First-principles data

HISS run on cubic gallium(III) arsenide, complex of a hydrogen interstitial and arsenic-site selenium, spin magnetic moments of 0 and 1 μB in charge states +2 and +1, respectively, metastable in charge state +1 (remark: one charge is never the lowest (negative U); the pair isn't bound at some charges) finished: configuration-coordinate difference ΔQ between the q = +2 and q = +1 equilibrium geometries = 3.02 amu^½ Å, largest shift in atomic position between the relaxed +2 and +1 charge states = 0.21 Å
collision-limit rate theory on PBE0-D3(BJ)//ωB97X-D3(BJ) run on gas-phase ligand-exchange reaction ZrH₃Cl + AlH₃ → ZrH₄ + AlH₂Cl (remark: not checked against measurements; no saddle was found, and the real rate may be far lower; the pair may be trapped as a complex) finished: log10 k_∞ at 100 °C (upper limit, k_∞ in cm³ molecule⁻¹ s⁻¹) = -18.2, log10 k_∞ at 200 °C (upper limit, k_∞ in cm³ molecule⁻¹ s⁻¹) = -16.3, log10 k_∞ at 300 °C (upper limit, k_∞ in cm³ molecule⁻¹ s⁻¹) = -15.1, log10 k_∞ at 400 °C (upper limit, k_∞ in cm³ molecule⁻¹ s⁻¹) = -14.2
r2SCAN+rVV10 run on an O vacancy with added H near the interface of amorphous Al2O3 on SnO(001), 1.1 Å into the amorphous Al2O3 from interface 1 (remark: one site in one model; a nearby site is lower; a lower state of another sort isn't counted; not checked against measurements) finished: energy required to remove the H atom to a free neutral atom at fixed defect charge +1 = 4.01 eV, binding energy relative to an isolated H atom (positive if bound) with the Fermi level at the valence band maximum of SnO = 3.32 eV, E_bind(H) (isolated-atom reference, exothermic positive, E_F at midgap of SnO) = 3.32 eV, hydrogen binding energy referenced to the isolated atom in the n-type limit (Fermi energy at the CBM of SnO, positive if favorable) = 3.32 eV
ωB97M-V/SMD//B3LYP-D4 with no outer waters run on [VO(C₅H₇O₂)(H₂O)₃]⁺ cation in water, distorted octahedral, doublet, ligand bound by 2 carbonyl O; ligand, in any protonation state: acetylacetonate finished: ε_HOMO = -9.284 eV, E_LUMO (possibly a diffuse state) = -0.157 eV, continuum-model energy of solvation = -281.7 kJ mol⁻¹, μ (center-of-mass origin) = 8.09 D
DD-PBE0 on HSE06 geometries run on orthorhombic HfO₂ (hafnia) in Pca2₁, complex of oxygen-site nitrogen and oxygen-site nitrogen, charge -1, spin 1/2, on the O site with 3 Hf at a mean 2.10 Å and the O site with 4 Hf at a mean 2.18 Å, about C1 symmetry, nucleus: Hf with 6 O at 2.04 to 2.27 Å and 1 N at 2.17 Å, 2.17 Å from the atom with the most spin (remark: this charge is never the stable one; the electron may be partly the host's own; the isotropic part lacks core polarization) finished: isotropic hyperfine coupling constant of ¹⁷⁷Hf = -22.3 MHz, dipolar ¹⁷⁷Hf hyperfine coupling constant T (A∥ = a_iso + 2T) = -0.43 MHz
DFT-HSE06 run on monoclinic gallium(III) oxide, complex of a hydrogen interstitial and gallium-site titanium, charge +1, spin 1/2, on the Ga site with 6 O at a mean 2.00 Å, about C1 symmetry, nucleus: O with 2 Ga at 1.83 to 1.93 Å and 1 Ti at 1.99 Å, 1.99 Å from the atom with the most spin finished: principal component of A(¹⁷O) with the smallest absolute value = 0.26 MHz, ¹⁷O principal hyperfine coupling constant (middle by magnitude) = 6.63 MHz, ¹⁷O A-tensor eigenvalue of largest magnitude = 8.84 MHz, core-polarization contribution to the ¹⁷O isotropic hyperfine coupling constant = -0.06 MHz
LC-ωPBE run on Ge2O≡Si• center near the interface of HfO₂/SiO₂ with Si₀.₇₅Ge₀.₂₅(001) coherently strained to Si, 0.4 Å into the Si0.75Ge0.25 from interface 4, the lower (001) face of Si0.75Ge0.25 against SiO2, total charge 0, reaction: Si• + HF → Si-F + H (remark: one path at one site in one model; the released atom ends up bonded, not free; an end point may not be fully relaxed; more than one step, with one saddle converged; not checked against measurements) finished: E_TS − E_FS = 2.80 eV
DFT-r2SCAN run on amorphous In-Ga-O with In:Ga = 3:1, hydroxyl's O at interstitial H (charge +1) (remark: such values missed their lab check; a learned potential made the glass; some sites aren't minima in HSE06; some sites include a lasting rearrangement of the glass) finished: ¹⁷O NMR quadrupolar coupling magnitude abs(C_Q), averaged over 33 sites = 5.31 MHz, smallest absolute ¹⁷O quadrupole coupling constant C_Q among 33 sites = 3.54 MHz, largest absolute ¹⁷O quadrupole coupling constant C_Q among 33 sites = 6.87 MHz, standard deviation (1σ) of the magnitude of the ¹⁷O quadrupolar coupling constant C_Q over 33 sites = 0.89 MHz, unsigned ¹⁷O QCC (C_Q), avg. of the 9 O(2 In, 1 Ga) sites = 5.20 MHz, ¹⁷O quadrupole coupling constant magnitude C_Q averaged over the 17 sites where the ¹⁷O bonds to 3 In = 5.13 MHz
HSE06 (partly with r2SCAN force constants) + T-matrix and Boltzmann transport run on wurtzite zinc(II) oxide in P6₃mc, zinc-site silver, -1 charge state, excluding phonon scattering by free carriers, isotropic average (remark: the same calculation in r2SCAN missed its lab check on dopants that give free carriers; the defect's scattering is probably a little low) finished: κ_ph (T = 300 K, n_def = 1 × 10¹⁷ cm⁻³) = 54.0 W/mK, lattice thermal conductivity at 300 K for a defect concentration of 1 × 10¹⁸ cm⁻³ = 52.7 W/mK, phonon contribution to the thermal conductivity at 300 K with 1 × 10¹⁹ defects per cm³ = 46.8 W/mK, 300 K lattice thermal conductivity at a defect density of 1E20 cm-3 = 30.5 W/mK, κ_lat(300 K) at a defect concentration of 1×10²¹ cm⁻³ = 11.8 W/mK
DFT-r2SCAN run on TaB2 in P6/mmm, Cr on Ta's site (remark: not checked against measurements; the ideal crystal is unstable in this method) finished: heat of solution of chromium (references: bulk Cr and bulk Ta) = 0.77 eV
HSE06 (partly with r2SCAN force constants) + T-matrix and Boltzmann transport run on wurtzite AlN in P63mc, Pt on Al's site, charge +1, 2 unpaired electrons, no free-carrier scattering, 1e20 defects/cm³, averaged over directions (remark: the same calculation in r2SCAN missed its lab check on dopants that give free carriers; the defect's scattering is probably a little low; leaves out scattering by the defect's spin or reorientation) finished: phonon heat conductivity at a temperature of 200 K = 124 W/mK, phonon heat conductivity at a temperature of 400 K = 88.2 W/mK, phonon heat conductivity at a temperature of 600 K = 67.0 W/mK
ωB97M-V//r2SCAN+rVV10 run on 5-coordinated surface site of ScF₃ (100), ligand transfer F* + GaCl3 → Cl* + GaFCl2, which hands Cl to a top Sc atom (originally bonded to 5 F), 1.62 nm² slab cell (remark: not checked against measurements) finished: adsorption energy before reaction (negative if bound) = -2.20 eV, reaction energy from the separated reactants to the separated products = 0.35 eV
rev-vdW-DF2 run on atomic N on the Cu(110) surface, 1.8 N atoms/nm², most stable site finished: N height above the topmost atoms of the clean surface = 0.54 Å, distance between N and the closest Cu atom = 1.97 Å, Bader net atomic charge Q(N) = -1.04 e
DFT-r2SCAN run on amorphous In-Ga oxide (In:Ga = 1:5), Ga atom (bonded to 4 O; 2.33 Å from the defect) at an O vacancy with two H 4.0 and 5.8 Å away (charge +2; as one H on metal and a hydroxyl; the missing O was bonded to 3 Ga; the metals nearest to the vacant site are Ga at 2.1 Å, Ga at 2.2 Å, Ga at 2.6 Å, Ga at 2.8 Å and Ga at 3.0 Å) (remark: not checked against measurements; a learned potential made the glass; includes a lasting rearrangement of the glass; without the cell's charged background, about 0.2 eV higher per unit of positive charge; with the core hole its sign may differ) finished: Ga 1s binding energy shift in the initial-state approximation, relative to the Ga mean in the pristine film = 0.27 eV, initial-state Ga 1s core-level binding energy shift relative to the same atom in the defect-free structure = 0.19 eV
harmonic transition-state theory on rev-vdW-DF2 run on dissociation of adsorbed SiH₃Cl into adsorbed SiH₃ and adsorbed Cl on the Si-terminated (011) surface of IrSi (b < a < c setting) precovered with 5.1 F per nm², slab cell with a surface area of 1.57 nm² (remark: this method missed its lab check on clean surfaces' barriers; it may split as it lands) finished: log₁₀ of the forward rate constant k_f (s⁻¹) at 200 °C = -5.7, log₁₀ of the forward rate constant k_f (s⁻¹) at 300 °C = -2.6, log₁₀ of the forward rate constant k_f (s⁻¹) at 400 °C = -0.4
LAK ΔSCF on r2SCAN geometries run on amorphous In-Ga-O with In:Ga = 2:1, In atom (with a share of the trapped electrons; neighbours O at 2.10, 2.17, 2.27 and 2.37 Å; nearest metal In at 2.97 Å; 1.59 Å from the defect) at an O vacancy with one H 4.1 Å away (charge -1; as H on metal; the missing O was bonded to 1 In and 2 Ga; the metals nearest to the vacant site are In at 1.6 Å, In at 1.6 Å, In at 2.9 Å, In at 3.2 Å and Ga at 3.5 Å) (remark: not checked against measurements; a learned potential made the glass; metals trap two of the electrons, and in HSE06 such forms are almost never as stable as charge +1; without the cell's charged background, about 0.2 eV higher per unit of positive charge) finished: In 3d XPS binding energy shift vs. the mean over In atoms in the defect-free film = -0.33 eV